Simulation summary

compound, space group, case, theory, result
Co₂Ga₂Ge(101̄0) surface, "P3̄m1, no. 164", 13.7 Å thick, r2SCAN, nearest-neighbor distance averaged over all atoms 2.377 Å; height difference between the highest and lowest nuclei in the film 12.48 Å; closest atom–atom distance 2.270 Å
TaCo3, I4/mmm, "(100) surface, 3.6 Å film", r2SCAN, nearest-neighbor distance averaged over all atoms 2.458 Å; height difference between the highest and lowest nuclei in the film 2.135 Å; closest atom–atom distance 2.429 Å
SrYCuSe₃(001) surface, "P2₁/m, no. 11", 8.7 Å thick, HSE06, nearest-neighbor distance averaged over all atoms 2.698 Å; height difference between the highest and lowest nuclei in the film 6.484 Å; closest atom–atom distance 2.475 Å
FePt₅(101̄0) surface, "P6̄2m, no. 189", 12.4 Å thick, r2SCAN, nearest-neighbor distance averaged over all atoms 2.672 Å; height difference between the highest and lowest nuclei in the film 10.87 Å; closest atom–atom distance 2.605 Å
Co₂PdNi₂(101̄1) surface, "R3̄m, no. 166", 8.8 Å thick, r2SCAN, nearest-neighbor distance averaged over all atoms 2.425 Å; height difference between the highest and lowest nuclei in the film 7.847 Å; closest atom–atom distance 2.370 Å
Nb₄AlC₂As(112̄0) surface, "P6̄m2, no. 187", 8.0 Å thick, r2SCAN, nearest-neighbor distance averaged over all atoms 2.279 Å; height difference between the highest and lowest nuclei in the film 7.314 Å; closest atom–atom distance 2.079 Å
Cd₆S₂Se₃Te(101̄0) surface, "P31m, no. 157", 19.3 Å thick, HSE06, nearest-neighbor distance averaged over all atoms 2.583 Å; height difference between the highest and lowest nuclei in the film 17.84 Å; closest atom–atom distance 2.451 Å
Au₂Cu₂SnSb(100) surface, "I4mm, no. 107", 8.3 Å thick, r2SCAN, nearest-neighbor distance averaged over all atoms 2.633 Å; height difference between the highest and lowest nuclei in the film 6.517 Å; closest atom–atom distance 2.591 Å
ferruccite (NaBF4), Cmcm, "(100) surface, 3.4 Å film", r2SCAN, nearest-neighbor distance averaged over all atoms 1.545 Å; height difference between the highest and lowest nuclei in the film 2.265 Å; closest atom–atom distance 1.392 Å
MgIr₂Zn₆, -, "(112̄0)-oriented film, t_film ≈ 7 Å, surface ∥ parent {10-10}_hex, In replacing the outermost Zn", PBEsol, nearest-neighbor distance averaged over all atoms 2.632 Å; distance between the outermost atomic planes 7.296 Å; substituent–host nearest-neighbor distance in the film 2.797 Å
CuGa2AsTe2, I-4m2, "(100) surface, 6.2 Å film", r2SCAN, nearest-neighbor distance averaged over all atoms 2.512 Å; height difference between the highest and lowest nuclei in the film 4.814 Å; closest atom–atom distance 2.431 Å
PdNi₂Sn₄(001) surface, "C2/m, no. 12", 10.1 Å thick, r2SCAN, nearest-neighbor distance averaged over all atoms 2.582 Å; height difference between the highest and lowest nuclei in the film 8.472 Å; closest atom–atom distance 2.467 Å
SrN₆(010) surface, "Fddd, no. 70", 5.7 Å thick, HSE06, nearest-neighbor distance averaged over all atoms 1.368 Å; height difference between the highest and lowest nuclei in the film 4.188 Å; closest atom–atom distance 1.152 Å
RbMnVCl₆(112̄0) surface, "P312, no. 149", 9.5 Å thick, r2SCAN, nearest-neighbor distance averaged over all atoms 2.448 Å; height difference between the highest and lowest nuclei in the film 9.615 Å; closest atom–atom distance 2.203 Å
Ti₂Ir(100) surface, "I4/mmm, no. 139", 6.1 Å thick, r2SCAN, nearest-neighbor distance averaged over all atoms 2.552 Å; height difference between the highest and lowest nuclei in the film 4.524 Å; closest atom–atom distance 2.528 Å
HfTaNb₂S₈, "C2/m, no. 12", "2D sheet, 2 monolayers", r2SCAN+D3(BJ), nearest-neighbor distance averaged over all atoms 2.468 Å; distance between the outermost atomic planes 9.015 Å; mean interlayer d-spacing 5.894 Å